DFT results

crystal & space group & case & functional & remark & result \\
\hline
beta-Ga2O3 & C2/m & Li on Ga's site next to Zr on Ga's site, charge +1, spin 1, on the Ga site with 4 O at a mean 1.84 Å and the Ga site with 6 O at a mean 2.00 Å, about C1 symmetry, nucleus: O with 1 Li at 1.95 Å and 2 Ga at 2.01 to 2.02 Å, with the most spin & r2SCAN on HSE06 geometries & in a test radical the isotropic part was over 25% off the all-electron value & isotropic ¹⁷O HFCC -49.9 MHz; uniaxial hyperfine constant b of the oxygen-17 nucleus (A∥ = a + 2b) -62.8 MHz \\
rutile titanium dioxide & - & Ir-on-Ti substitution (Ir$_{Ti}$), charge +1, spin 1, about D2h symmetry, nucleus: O with 3 Ti at 1.94 to 1.98 Å, 4.57 Å from the atom with the most spin, mean of 8 alike & DD-PBE0 on HSE06 geometries & - & isotropic ¹⁷O HFCC -0.19 MHz; uniaxial hyperfine constant b of the oxygen-17 nucleus (A∥ = a + 2b) -0.42 MHz; ∫(ρ↑ − ρ↓) dV over the atom's Voronoi cell 0.004 electrons \\
HfZrO4 & Pc & N on O's site next to Y on Hf's site, polar orthorhombic phase, Hf and Zr in alternate (001) planes, charge +3, spin 1/2, on the O site with 2 Hf and 1 Zr at a mean 2.11 Å, about C1 symmetry, nucleus: O with 2 Zr at 2.13 to 2.25 Å and 2 Hf at 2.13 to 2.34 Å, 2.53 Å from the atom with the most spin & HSE06 hybrid DFT & - & isotropic ¹⁷O HFCC -3.82 MHz; uniaxial hyperfine constant b of the oxygen-17 nucleus (A∥ = a + 2b) -3.22 MHz; ¹⁷O C$_Q$ -1.39 MHz; electric field gradient asymmetry parameter 0.34; ∫(ρ↑ − ρ↓) dV over the atom's Voronoi cell 0.017 electrons; N$_s$↑ − N$_s$↓ in the atom's PAW sphere 0.001 electrons \\
baddeleyite-type hafnium oxide & - & Al–Cu complex (Al$_{Hf}$–Cu$_{i}$), charge +1, spin 1/2, about C1 symmetry, nucleus: O with 1 Cu at 1.92 Å and 3 Hf at 2.12 to 2.18 Å, 1.92 Å from the atom with the most spin & HSE06 hybrid DFT & - & isotropic ¹⁷O HFCC -28.4 MHz; uniaxial hyperfine constant b of the oxygen-17 nucleus (A∥ = a + 2b) -13.8 MHz; ¹⁷O C$_Q$ -2.68 MHz; electric field gradient asymmetry parameter 0.57; ∫(ρ↑ − ρ↓) dV over the atom's Voronoi cell 0.073 electrons; N$_s$↑ − N$_s$↓ in the atom's PAW sphere 0.004 electrons \\
4H-silicon carbide & - & Mg–O complex (Mg$_{Si}$–O$_{i}$), 4H polytype, charge +1, spin 1/2, on the quasi-cubic site of Si, about C1 symmetry, nucleus: O with 1 C at 1.31 Å, 1 Si at 1.70 Å and 1 Mg at 1.99 Å, part of the defect, 2.96 Å from the atom with the most spin & PBEsol on HSE06 geometries & rough, as it's sensitive to the k-mesh & isotropic ¹⁷O HFCC -0.98 MHz; uniaxial hyperfine constant b of the oxygen-17 nucleus (A∥ = a + 2b) -0.62 MHz \\
magnesium oxide & - & Ti–vacancy complex (Ti$_{Mg}$–Vac$_{Mg}$), charge -1, spin 1/2, about Cs symmetry, nucleus: O with 6 Mg at 2.08 to 2.14 Å, 4.69 Å from the atom with the most spin, mean of 2 alike & r2SCAN on HSE06 geometries & in a test radical the isotropic part was over 25% off the all-electron value & isotropic ¹⁷O HFCC -0.59 MHz; uniaxial hyperfine constant b of the oxygen-17 nucleus (A∥ = a + 2b) -0.17 MHz \\
cubic yttrium oxide & - & Bi-on-Y substitution (Bi$_{Y}$), charge -3, spin 1/2, on the Y site with 6 O at a mean 2.28 Å, about C1 symmetry, nucleus: O with 3 Y at 2.13 to 2.37 Å and 1 Bi at 2.41 Å, 2.41 Å from the atom with the most spin & r2SCAN on HSE06 geometries & this charge is never the stable one; in a test radical the isotropic part was over 25% off the all-electron value & isotropic ¹⁷O HFCC -25.2 MHz; uniaxial hyperfine constant b of the oxygen-17 nucleus (A∥ = a + 2b) -9.89 MHz \\
alpha-alumina & - & Hf–vacancy complex (Hf$_{Al}$–Vac$_{Al}$), charge 0, spin 1, about C1 symmetry, nucleus: O with 4 Al at 1.85 to 2.08 Å, 2.29 Å from the atom with the most spin & r2SCAN on HSE06 geometries & in a test radical the isotropic part was over 25% off the all-electron value & isotropic ¹⁷O HFCC -19.2 MHz; uniaxial hyperfine constant b of the oxygen-17 nucleus (A∥ = a + 2b) -12.6 MHz \\
rutile GeO2 & P42/mnm & Mn on Ge's site, charge 0, spin 3/2, about D2h symmetry, nucleus: O with 3 Ge at 1.88 to 1.92 Å, 4.32 Å from the atom with the most spin, mean of 2 alike & PBEsol on HSE06 geometries & - & isotropic ¹⁷O HFCC 0.31 MHz; uniaxial hyperfine constant b of the oxygen-17 nucleus (A∥ = a + 2b) 0.21 MHz; ¹⁷O C$_Q$ 7.87 MHz; ∫(ρ↑ − ρ↓) dV over the atom's Voronoi cell -0.004 electrons \\
monoclinic ZrO2 & P21/c & Ca on Zr's site next to Si on Zr's site, charge -1, spin 1/2, about C1 symmetry, nucleus: O with 1 Si at 1.69 Å, 1 Zr at 2.16 Å and 1 Ca at 2.61 Å, 2.13 Å from the atom with the most spin & PBEsol on HSE06 geometries & this charge is never the stable one & isotropic ¹⁷O HFCC -54.0 MHz; uniaxial hyperfine constant b of the oxygen-17 nucleus (A∥ = a + 2b) -52.3 MHz; ¹⁷O C$_Q$ 5.65 MHz; ∫(ρ↑ − ρ↓) dV over the atom's Voronoi cell 0.329 electrons \\
alpha-quartz silica & - & Ga–Zr complex (Ga$_{Si}$–Zr$_{Si}$), charge 0, spin 1/2, about C1 symmetry, nucleus: O with 1 Ga at 1.93 Å and 1 Zr at 2.05 Å, with the most spin & DD-PBE0 on HSE06 geometries & HSE06, which gave the structure, may spread the hole too far & isotropic ¹⁷O HFCC -52.2 MHz; uniaxial hyperfine constant b of the oxygen-17 nucleus (A∥ = a + 2b) -130 MHz; ¹⁷O C$_Q$ -15.3 MHz; ∫(ρ↑ − ρ↓) dV over the atom's Voronoi cell 0.896 electrons \\
bixbyite indium oxide & - & W–vacancy complex (W$_{In}$–Vac$_{In}$), charge +1, spin 1/2, on the In site with 6 O at a mean 2.18 Å and the In site with 6 O at a mean 2.19 Å, about C1 symmetry, nucleus: O with 3 In at 2.16 to 2.30 Å, with the most spin & PBEsol on HSE06 geometries & this charge is never the stable one & isotropic ¹⁷O HFCC -20.7 MHz; uniaxial hyperfine constant b of the oxygen-17 nucleus (A∥ = a + 2b) -89.7 MHz; ¹⁷O C$_Q$ -8.44 MHz; ∫(ρ↑ − ρ↓) dV over the atom's Voronoi cell 0.625 electrons \\
hexagonal lanthanum oxide & - & Hf–O complex (Hf$_{La}$–O$_{i}$), charge 0, spin 1/2, about Cs symmetry, nucleus: O with 1 Hf at 2.02 Å, 1 O at 2.13 Å and 2 La at 2.47 Å, part of the defect, 2.13 Å from the atom with the most spin & DD-PBE0 on HSE06 geometries & this charge is never the stable one & isotropic ¹⁷O HFCC -74.9 MHz; uniaxial hyperfine constant b of the oxygen-17 nucleus (A∥ = a + 2b) -73.3 MHz; ¹⁷O C$_Q$ -7.95 MHz; ∫(ρ↑ − ρ↓) dV over the atom's Voronoi cell 0.464 electrons \\
aluminum nitride & - & Hf–O complex (Hf$_{Al}$–O$_{N}$), charge -1, spin 1/2, about Cs symmetry, nucleus: O with 3 Al at 1.78 to 1.94 Å and 1 Hf at 2.08 Å, part of the defect, 2.08 Å from the atom with the most spin & r2SCAN on HSE06 geometries & in a test radical the isotropic part was over 25% off the all-electron value & isotropic ¹⁷O HFCC 2.84 MHz; uniaxial hyperfine constant b of the oxygen-17 nucleus (A∥ = a + 2b) -3.53 MHz \\
zircon-type hafnium silicate & - & N–Si complex (N$_{O}$–Si$_{Hf}$), charge 0, spin 1/2, about Cs symmetry, nucleus: O with 1 Si at 1.63 Å and 2 Hf at 2.12 to 2.28 Å, 2.92 Å from the atom with the most spin, mean of 2 alike & HSE06 hybrid DFT & - & isotropic ¹⁷O HFCC -1.00 MHz; uniaxial hyperfine constant b of the oxygen-17 nucleus (A∥ = a + 2b) -1.90 MHz; ¹⁷O C$_Q$ -3.12 MHz; electric field gradient asymmetry parameter 0.85; ∫(ρ↑ − ρ↓) dV over the atom's Voronoi cell 0.009 electrons; l = 1 component of the spin population in the atom's PAW sphere 0.007 electrons \\
tetragonal strontium titanate & - & Co-on-Ti substitution (Co$_{Ti}$), charge +1, spin 1, about C1 symmetry, nucleus: O with 1 Co at 1.86 Å, 1 Ti at 2.11 Å and 3 Sr at 2.65 to 2.75 Å, 1.86 Å from the atom with the most spin & PBEsol on HSE06 geometries & a lower, rearranged state exists; some of the distortion may be the host's own & isotropic ¹⁷O HFCC -1.80 MHz; uniaxial hyperfine constant b of the oxygen-17 nucleus (A∥ = a + 2b) 3.23 MHz; ¹⁷O C$_Q$ -8.59 MHz; ∫(ρ↑ − ρ↓) dV over the atom's Voronoi cell -0.014 electrons \\
rutile SnO2 & P42/mnm & Ga on Sn's site next to Ta on Sn's site, charge +1, spin 1/2, about Cs symmetry, nucleus: O with 1 Ga at 2.16 Å and 2 Sn at 2.19 to 2.21 Å, with the most spin & HSE06 hybrid DFT & - & isotropic ¹⁷O HFCC -52.9 MHz; uniaxial hyperfine constant b of the oxygen-17 nucleus (A∥ = a + 2b) -132 MHz; ¹⁷O C$_Q$ -13.3 MHz; electric field gradient asymmetry parameter 0.16; ∫(ρ↑ − ρ↓) dV over the atom's Voronoi cell 0.903 electrons; N$_s$↑ − N$_s$↓ in the atom's PAW sphere 0.013 electrons \\
IGZO & #10 & W-on-Ga substitution (W$_{Ga}$), Ga and Zn ordered in rows, charge +2, spin 1/2, about Cs symmetry, nucleus: O with 1 W at 1.86 Å and 2 Zn at 2.06 Å, 1.86 Å from the atom with the most spin & DD-PBE0 on HSE06 geometries & sensitive to the k-mesh & isotropic ¹⁷O HFCC -2.84 MHz; uniaxial hyperfine constant b of the oxygen-17 nucleus (A∥ = a + 2b) -12.4 MHz; ¹⁷O C$_Q$ 4.69 MHz; ∫(ρ↑ − ρ↓) dV over the atom's Voronoi cell 0.073 electrons \\